Simulation summary

Formula, Symmetry, Functional, Result
ErO2Rb, R-3m, r2SCAN meta-GGA, mean Bader effective charge Q_B of Rb 0.81 e; mean Bader effective charge Q_B of Er 2.13 e; mean Bader effective charge Q_B of O -1.47 e
AgF11Nb2, Ibam, r2SCAN meta-GGA, mean Bader effective charge Q_B of Ag 0.91 e; mean Bader effective charge Q_B of Nb 3.15 e; mean Bader effective charge Q_B of F -0.66 e
Au2Pd9Sn, P4/mmm, r2SCAN meta-GGA, mean Bader effective charge Q_B of Pd -0.07 e; mean Bader effective charge Q_B of Au -0.17 e; mean Bader effective charge Q_B of Sn 0.93 e
BeCu12La, Fm-3c, r2SCAN meta-GGA, mean Bader effective charge Q_B of La 1.65 e; mean Bader effective charge Q_B of Cu -0.26 e; mean Bader effective charge Q_B of Be 1.44 e
PtRhY2, Fm-3m, r2SCAN meta-GGA, mean Bader effective charge Q_B of Y 1.69 e; mean Bader effective charge Q_B of Rh -1.51 e; mean Bader effective charge Q_B of Pt -1.87 e
O6SbScYb2, P21/c, r2SCAN meta-GGA, mean Bader effective charge Q_B of Yb 1.72 e; mean Bader effective charge Q_B of Sc 2.04 e; mean Bader effective charge Q_B of Sb 2.87 e; mean Bader effective charge Q_B of O -1.39 e
Ir2NbSb2Sc, Pmn21, r2SCAN meta-GGA, mean Bader effective charge Q_B of Sc 1.61 e; mean Bader effective charge Q_B of Nb 1.44 e; mean Bader effective charge Q_B of Ir -1.59 e; mean Bader effective charge Q_B of Sb 0.06 e
RbAgPS3, C2/m, r2SCAN+rVV10, mean Bader effective charge Q_B of Rb 0.83 e; mean Bader effective charge Q_B of Ag 0.34 e; mean Bader effective charge Q_B of P 1.32 e; mean Bader effective charge Q_B of S -0.83 e
CaNiO4Rh, C2/c, r2SCAN+U, mean Bader effective charge Q_B of Ca 1.59 e; mean Bader effective charge Q_B of Ni 1.30 e; mean Bader effective charge Q_B of Rh 1.54 e; mean Bader effective charge Q_B of O -1.11 e
Bi5O12Os2, C2/m, r2SCAN meta-GGA, mean Bader effective charge Q_B of Bi 1.97 e; mean Bader effective charge Q_B of Os 2.06 e; mean Bader effective charge Q_B of O -1.17 e
La2RhPdP2, P-6m2, r2SCAN meta-GGA, mean Bader effective charge Q_B of La 1.64 e; mean Bader effective charge Q_B of Rh -0.72 e; mean Bader effective charge Q_B of Pd -0.58 e; mean Bader effective charge Q_B of P -0.99 e
La3Co2Sn4, C2/m, r2SCAN meta-GGA, mean Bader effective charge Q_B of La 1.38 e; mean Bader effective charge Q_B of Co -0.33 e; mean Bader effective charge Q_B of Sn -0.87 e
Co2Sb3, R-3c, r2SCAN meta-GGA, mean Bader effective charge Q_B of Co -0.23 e; mean Bader effective charge Q_B of Sb 0.15 e
LaPd2Cu, Pnma, r2SCAN meta-GGA, mean Bader effective charge Q_B of La 1.53 e; mean Bader effective charge Q_B of Pd -0.71 e; mean Bader effective charge Q_B of Cu -0.11 e
MgOScZr2, P4/mmm, r2SCAN meta-GGA, mean Bader effective charge Q_B of Sc 1.03 e; mean Bader effective charge Q_B of Mg 1.42 e; mean Bader effective charge Q_B of Zr -0.42 e; mean Bader effective charge Q_B of O -1.61 e
CaH6KRh, F-43m, r2SCAN meta-GGA, mean Bader effective charge Q_B of K 0.77 e; mean Bader effective charge Q_B of Ca 1.59 e; mean Bader effective charge Q_B of Rh 0.06 e; mean Bader effective charge Q_B of H -0.40 e
RbS3Ta, P21/m, r2SCAN+rVV10, mean Bader effective charge Q_B of Rb 0.84 e; mean Bader effective charge Q_B of Ta 2.13 e; mean Bader effective charge Q_B of S -0.99 e
AsAuLaO, P4/nmm, r2SCAN meta-GGA, mean Bader effective charge Q_B of La 2.01 e; mean Bader effective charge Q_B of Au -0.27 e; mean Bader effective charge Q_B of As -0.39 e; mean Bader effective charge Q_B of O -1.35 e
Ag2O4SiZn, I-4, r2SCAN meta-GGA, mean Bader effective charge Q_B of Ag 0.64 e; mean Bader effective charge Q_B of Zn 1.35 e; mean Bader effective charge Q_B of Si 3.30 e; mean Bader effective charge Q_B of O -1.48 e
B6Nd, Pm-3m, r2SCAN meta-GGA, mean Bader effective charge Q_B of Nd 1.83 e; mean Bader effective charge Q_B of B -0.30 e
C10H10Br2CdN2S2, Fdd2, r2SCAN+rVV10, mean Bader effective charge Q_B of N -1.34 e; mean Bader effective charge Q_B of H 0.19 e; mean Bader effective charge Q_B of Cd 0.96 e; mean Bader effective charge Q_B of C 0.15 e; mean Bader effective charge Q_B of S -0.18 e; mean Bader effective charge Q_B of Br -0.64 e
InPtY4, F-43m, r2SCAN meta-GGA, mean Bader effective charge Q_B of Y 1.21 e; mean Bader effective charge Q_B of Pt -2.94 e; mean Bader effective charge Q_B of In -1.76 e
SrCuOSe, P63mc, r2SCAN meta-GGA, mean Bader effective charge Q_B of Sr 1.56 e; mean Bader effective charge Q_B of Cu 0.64 e; mean Bader effective charge Q_B of O -1.34 e; mean Bader effective charge Q_B of Se -0.86 e
Bi2Cu2InO4Se2, I4/mmm, r2SCAN+rVV10, mean Bader effective charge Q_B of Bi 1.81 e; mean Bader effective charge Q_B of Cu 0.42 e; mean Bader effective charge Q_B of In 2.02 e; mean Bader effective charge Q_B of O -1.25 e; mean Bader effective charge Q_B of Se -0.74 e
Ca5Pd4Au, P4/mmm, r2SCAN meta-GGA, mean Bader effective charge Q_B of Ca 1.34 e; mean Bader effective charge Q_B of Pd -1.36 e; mean Bader effective charge Q_B of Au -1.29 e
C16H15N3O3S, P-1, r2SCAN+rVV10, mean Bader effective charge Q_B of C 0.14 e; mean Bader effective charge Q_B of H 0.10 e; mean Bader effective charge Q_B of O -1.31 e; mean Bader effective charge Q_B of N -1.02 e; mean Bader effective charge Q_B of S 3.21 e
V8W, I4/mmm, r2SCAN meta-GGA, mean Bader effective charge Q_B of V 0.15 e; mean Bader effective charge Q_B of W -1.21 e
Ga3YZn2, P-1, r2SCAN meta-GGA, mean Bader effective charge Q_B of Y 1.68 e; mean Bader effective charge Q_B of Zn -0.19 e; mean Bader effective charge Q_B of Ga -0.43 e
AuBa2S5Zr, Cmc21, r2SCAN+rVV10, mean Bader effective charge Q_B of Ba 1.47 e; mean Bader effective charge Q_B of Au 0.17 e; mean Bader effective charge Q_B of Zr 2.20 e; mean Bader effective charge Q_B of S -1.06 e
CuO8Ta2Zn2, C2/c, r2SCAN+U, mean Bader effective charge Q_B of Cu 1.35 e; mean Bader effective charge Q_B of Zn 1.37 e; mean Bader effective charge Q_B of Ta 2.99 e; mean Bader effective charge Q_B of O -1.26 e
FeGa2Se2S2, C2, r2SCAN meta-GGA, mean Bader effective charge Q_B of Fe 1.03 e; mean Bader effective charge Q_B of Ga 1.19 e; mean Bader effective charge Q_B of Se -0.77 e; mean Bader effective charge Q_B of S -0.94 e
K6NiSi2O8, P-1, r2SCAN+U, mean Bader effective charge Q_B of K 0.84 e; mean Bader effective charge Q_B of Ni 0.95 e; mean Bader effective charge Q_B of Si 3.27 e; mean Bader effective charge Q_B of O -1.57 e